formula; symmetry; case; method; volume per atom [Å3/atom]
Y3PAs2; I4/mmm; -; DFT (PBEsol); 23.2
wurtzite germanium carbide; P63mc; -; DFT (PBEsol); 11.9
ZrRu2Si2; I4/mmm; -; HSE06 hybrid DFT; 15.3
ordered Zr0.5Ti0.5Ir2Cu; P4/mmm; (2+2) SL; DFT (PBEsol); 14.2
Mn2FeIr2CoAl2; P-4m2; -; HSE06 hybrid DFT; 13.6
PbSeS; P2/m; (1+1) SL; MACE-MPA-0 (machine-learned potential); 30.2
ordered Si0.5Ge0.5S2; P21; -; PET-MAD-S 1.6+D3(BJ) (machine-learned potential); 23.7
Ca2SnPbAsP; P4mm; (1+1) SL; mBEEF; 27.6
CaUSi4; I-4m2; 1 + 1 superlattice; DFT (PBEsol); 18.3
RuPtCoNi2Al3; R3m; (1+1) SL; DFT (PBEsol); 12.5
Ce2NiZn3; Pmm2; -; DFT (PBEsol); 18.5
K2BrCl; P4/mmm; 3 + 3 superlattice; DFT (PBEsol); 32.9